formula  space group  case  method  remark  result
Rb₂PdH₄  I4/mmm  -  HISS  -  computed widest gap near the Fermi level 4.316 eV; computed gap between filled and empty levels 4.316 eV
BaSr₂In₃  -  slab cut parallel to the (101) plane, about 8 Å thick ({310} on the underlying cubic axes), with Ga for the outermost In  HSE12s  -  work function 2.9 eV
YCuBC  P4/nmm  (100) surface, 3.5 Å film  HISS  -  work function 3.5 eV
CuSiF₆  P1̄  O-for-F substitution (site 1 of 3), 4.17% O  PBEsol+D3  doubtful  computed widest gap near the Fermi level 4.367 eV; computed gap between filled and empty levels 0.224 eV